Computed values

Compound  Symmetry  System  Functional  Remark  Result
tetragonal PbTiO3  P4mm  Br on O's site, on the 1b site with 1 Ti neighbours at a mean 1.76 Å  HSE06  a further charge may be stable; this method missed its lab check  highest stable charge 1 e; lowest stable charge 0.00 e
InP (F-43m) with Y replacing 3.12% of the In atoms (6.1×10²⁰ cm⁻³)  -  regular array of uncharged dopant atoms, r2SCAN+rVV10-optimized cell of the undoped host, spin-orbit effects omitted  LAK on r2SCAN geometries  the same calculation in HSE06 missed its lab check  theoretical change in the band gap on doping (between the host-like band edges) 0.106 eV
Ge4Se3S  P-1, #2  interstitial Mg (Mg(i)), alloy with an ordered atomic arrangement  DD-RSH-CAM  the guest may have taken a host atom's site  distance from the Mg atom to its nearest neighbour, S (charge 0) 2.38 Å
h-BN  -  antisite N on the B sublattice neighboring substitutional Al on the B site (N(B)–Al(B)), at the measured lattice, charge -1, spin 1/2, about C1 symmetry, nucleus: Al with 3 N at 1.80 Å, part of the defect, 2.41 Å from the atom with the most spin  r2SCAN on HSE06 geometries  this charge is never the stable one; a lower, rearranged state exists; the isotropic part lacks core polarization  isotropic ²⁷Al hyperfine coupling a 413 MHz; axial ²⁷Al hyperfine coupling b (A∥ = a + 2b) 28.7 MHz
uncoated beta-Ga2O3(010)  -  ordered monolayer of the carboxylic acid C19H38O2 (R-COOH → RCOO* + H*, R = octadecyl, H* on a surface anion), Γ = 4.37 molecules nm⁻², 3/cell  r2SCAN+rVV10 on rev-vdW-DF2 geometries  not checked against measurements; the uncoated surface has a lower, rebuilt form  reaction energy per molecule (from the uncoated surface and the gas, negative if favourable) -4.05 eV
initially bare GaN(10-10), after replacing 2 N by 3 O at 6.1 places per nm²  -  0.99 nm² cell  rev-vdW-DF2//r2SCAN+rVV10  -  shift of the vacuum level from the unmodified surface (against the potential deep in the slab) 1.89 eV
hydroxylated wurtzite ZnO(0001) surface with 5.6 OH per nm² in bridge sites  -  surface Zn atom (bonded to 3 O, and to N of the adsorbate; 1.2 Å below the adsorbate-free surface's top heavy atom; one of 2 alike) beside the adsorbed product of the step O-H* + Hf(NMe2)4 → O-Hf(NMe2)3* + HNMe2, adsorption density 0.92 nm⁻²  r2SCAN ΔSCF on r2SCAN+rVV10 geometries  its lab check passed, but had no case like this; the slab has an unscreened polarization field; the slab's own field lowers the top's lines by roughly 0.2 eV against the substrate's; the product may have lower forms  core-level Zn 2p3/2 binding-energy shift (relative to the substrate's own line) 0.09 eV; initial-state part of the Zn 2p3/2 shift (relative to the substrate's own line) 0.18 eV
monoclinic ZrO2  P21/c  Sb on Zr's site, net spin 0 μB at charge +1 and 1 μB at charge 0  HSE06  one charge is never the lowest (negative U); the host also self-traps holes; such barriers missed their lab check, and real ones can be far lower  classical capture barrier from the configuration-coordinate curves (hole capture at charge 0) 1.17 eV; Marcus capture barrier (hole capture at charge 0) 0.77 eV
α-cristobalite SiO2(101) surface with 4.9 single silanol groups per nm²  -  intact adsorbed Sb(OEt)3, adsorption density 0.61 nm⁻²  r2SCAN on r2SCAN+rVV10 geometries  -  shift of the vacuum level by the adsorbate (relative to the adsorbate-free surface) -0.38 eV
amorphous indium gallium zinc oxide with an atomic ratio of In:Ga:Zn = 5:1:6  -  O atom (bonded to 2 In and 2 Zn; 3.37 Å from the defect) at an O vacancy with one H 2.0 Å away (charge -1; as H on metal; the missing O was bonded to 1 In, 1 Ga and 1 Zn; the metals nearest to the vacant site are Zn at 1.6 Å, Ga at 1.7 Å, In at 2.3 Å, Zn at 3.4 Å and In at 3.4 Å)  LAK on r2SCAN geometries  such values missed their lab check; a learned potential made the glass; it may ionize in a larger cell; metals trap two of the electrons, and in HSE06 such forms are almost never as stable as charge +1; the sign means little, as η is near 1  quadrupole coupling C_Q of ¹⁷O 3.19 MHz
zinc-blende InP  F-43m  P on In's site next to P on In's site, charge +1, spin 1/2, about C1 symmetry, nucleus: P with 4 In at 2.56 to 2.59 Å, 4.21 Å from the atom with the most spin  DD-PBE0 on HSE06 geometries  this charge is never the stable one  net spin on the atom (in its Voronoi cell) 0.030 electrons
rhombohedral perovskite LaAlO3  -  substitutional Cr on the Al site (Cr(Al)), most favourable atomic arrangement for each defect charge  HSE06  rough, as the host's stress is far from linear; the supercell may bias an open shell's anisotropy; not checked against measurements  lowest principal value of the elastic dipole (positive if it expands the crystal) (charge 0) 4.7 eV; middle principal value of the elastic dipole (positive if it expands the crystal) (charge 0) 5.9 eV; highest principal value of the elastic dipole (positive if it expands the crystal) (charge 0) 5.9 eV
adsorbate-free Mo(110)  -  band of the N-H stretch of NH bonded to C and two Mo (one mode per cell) at the reacting site after the step aniline → NHPh* + H* (aniline dissociates at a bond to H), in-plane cell area of 1.1 nm²  rev-vdW-DF2  not checked against measurements; the product may have lower forms  infrared intensity (per cell, field normal to the surface) 0.3 km/mol
SiH3Cl* → SiH3* + Cl* step on Si-terminated t-WSi2(112) at a CO precoverage of 9.6 nm⁻²  -  in-plane cell area 1.24 nm²  harmonic transition-state theory on optB88-vdW//rev-vdW-DF2  the same calculation in rev-vdW-DF2 missed its lab check on clean surfaces' barriers; the layer has a lower arrangement that the search missed; the surface itself rearranges; counts from the reactant's rearranged layer; the top may be too high, as its layer is in a higher form than the reactant's; the search may have missed a lower arrangement of the layer; may include a further rebuilding of the surface; the layer is metastable  log10 of the reaction probability per collision from the gas (300 °C, if the layer doesn't block it) -13.3
HfSiO4  I41/amd  Ni on Hf's site, charge 0, spin 1, about C1 symmetry, nucleus: O with 1 Si at 1.61 Å, 1 Ni at 2.02 Å and 1 Hf at 2.08 Å, 2.02 Å from the atom with the most spin  DD-PBE0 on HSE06 geometries  -  isotropic ¹⁷O hyperfine coupling a -19.9 MHz; axial ¹⁷O hyperfine coupling b (A∥ = a + 2b) -5.59 MHz; quadrupole coupling eQVzz/h of ¹⁷O -3.24 MHz; net spin on the atom (in its Voronoi cell) 0.050 electrons
amorphous In-Ga-Zn oxide (In:Ga:Zn = 2:3:1)  -  O atom (neighbours Ga at 1.95 Å (which has 5 O), Zn at 1.99 Å (4 O), In at 2.13 Å (6 O); 3.48 Å from the defect) at an O vacancy (charge 0; the missing O was bonded to 1 In and 2 Ga; nearest metals In at 1.4 Å, Ga at 2.0 Å, Ga at 2.5 Å, Zn at 3.5 Å and Ga at 3.5 Å), 1 eV broadening, energy scale calibrated to ZnO's measured peak  r2SCAN with half a core hole  not checked against measurements; a learned potential made the glass  peak cross-section of the O K-edge absorption (1st of 2 peaks) 1.40 Mb; peak cross-section of the O K-edge absorption (2nd of 2 peaks) 0.67 Mb
amorphous In-Ga-Zn oxide (In:Ga:Zn = 2:1:3)  -  In atom (bonded to 6 O; 2.45 Å from the defect) at interstitial H (charge +1; as a hydroxyl; nearest metals Zn at 2.4 Å, Ga at 2.4 Å, In at 2.4 Å, Zn at 2.6 Å and In at 2.7 Å)  r²SCAN  not checked against measurements; a learned potential made the glass; includes a lasting rearrangement of the glass; without the cell's charged background, about 0.2 eV higher per unit of positive charge; with the core hole its sign may differ  initial-state In 1s binding-energy shift (relative to its element's mean in the defect-free film) -0.11 eV; initial-state In 1s binding-energy shift (relative to the same atom without the defect) 0.14 eV
amorphous indium gallium zinc oxide with an atomic ratio of In:Ga:Zn = 1:4:1  -  O atom (neighbours Ga at 1.99 Å (which has 5 O), Ga at 2.00 Å (5 O), In at 2.11 Å (5 O)), defect-free, melt-quenched sample 8, broadened by 1 eV, energy scale aligned to the experimental peak of ZnO  LAK with a full core hole on r2SCAN geometries  such values missed their lab check; a learned potential made the glass  onset of the O K-edge absorption (where the cross-section reaches 0.25 Mb) 531.72 eV; centroid of the O K-edge absorption (over 528 to 548 eV) 538.61 eV; peak energy of the O K-edge absorption (1st of 4 peaks) 533.1 eV; peak energy of the O K-edge absorption (2nd of 4 peaks) 534.4 eV; peak energy of the O K-edge absorption (3rd of 4 peaks) 538.4 eV; peak energy of the O K-edge absorption (4th of 4 peaks) 541.9 eV
gaseous CuCp(N2)  -  name: (cyclopentadienyl)(dinitrogen)copper  G0W0@ωB97X-D3(BJ)//ωB97X-D3(BJ)  not checked against measurements  binding energy of occupied level 7 (counted from the highest, with levels of like energy grouped) 13.4 eV; binding energy of occupied level 8 (counted from the highest, with levels of like energy grouped) 16.6 eV; binding energy of occupied level 9 (counted from the highest, with levels of like energy grouped) 17.1 eV; binding energy of occupied level 10 (counted from the highest, with levels of like energy grouped) 17.2 eV; binding energy of occupied level 11 (counted from the highest, with levels of like energy grouped) 17.5 eV; binding energy of occupied level 12 (counted from the highest, with levels of like energy grouped) 20.6 eV
SiH(NMe2)3 adsorbed on Ge(100)-(2×1), with one OH and one H on each dimer, and every OH on the same side of the row  -  coverage 0.78 per nm², reacted: SiC6H20N3O (with OH from the surface, unbound), 1 Si-H bond opened and 1 N-H bond formed  HSE06-D3//r2SCAN+rVV10  not checked against measurements; other products may be lower  reactive adsorption energy from the gas (negative if exothermic) -1.54 eV
amorphous indium gallium zinc oxide with an atomic ratio of In:Ga:Zn = 3:1:1  -  O atom (bonded to 2 In, 1 Ga and 1 Zn; 3.10 Å from the defect) at an O vacancy holding one H (charge +1; as H on metal; the missing O was bonded to 2 In and 2 Zn; nearest metals Zn at 1.7 Å, Zn at 1.8 Å, In at 2.5 Å, In at 2.7 Å and Zn at 3.6 Å)  r²SCAN  not checked against measurements; a learned potential made the glass; without the cell's charged background, about 0.2 eV higher per unit of positive charge; with the core hole its sign may differ  initial-state O 1s binding-energy shift (relative to its element's mean in the defect-free film) 0.28 eV; initial-state O 1s binding-energy shift (relative to the same atom without the defect) 0.03 eV
AlN  -  substitutional Mg on the Al site neighboring substitutional Hf on the Al site (Mg(Al)–Hf(Al)), charge +1, spin 1/2, about Cs symmetry, nucleus: Mg with 4 N at 1.99 to 2.18 Å, part of the defect, 2.18 Å from the atom with the most spin  HSE06  the isotropic part lacks core polarization  principal ²⁵Mg hyperfine value (smallest in size) 3.36 MHz; principal ²⁵Mg hyperfine value (middle in size) 9.97 MHz; principal ²⁵Mg hyperfine value (largest in size) 10.0 MHz
amorphous In-Zn oxide (In:Zn = 1:3)  -  O atom (bonded to 1 In and 3 Zn; 3.84 Å from the defect) at an O vacancy with one H 3.4 Å away (charge -1; as H on metal; the missing O was bonded to 4 Zn; the metals nearest to the vacant site are In at 1.8 Å, Zn at 1.9 Å, Zn at 1.9 Å, Zn at 2.7 Å and Zn at 3.1 Å)  r²SCAN  not checked against measurements; a learned potential made the glass; it may ionize in a larger cell; metals trap two of the electrons, and in HSE06 such forms are almost never as stable as charge +1; without the cell's charged background, about 0.2 eV higher per unit of positive charge; with the core hole its sign may differ  initial-state O 1s binding-energy shift (relative to its element's mean in the defect-free film) 0.18 eV; initial-state O 1s binding-energy shift (relative to the same atom without the defect) -0.37 eV
bare Au(111) substrate  -  ordered monolayer of the alcohol C12H26O (R-OH → RO* + ½ H2, R = dodecyl), Γ = 4.58 molecules nm⁻², 1/cell  optB88-vdW on rev-vdW-DF2 geometries  this kind of calculation missed its lab check; such changes were mostly too negative; noisy by about 0.05 eV; without the herringbone reconstruction  change in work function on coating -0.88 eV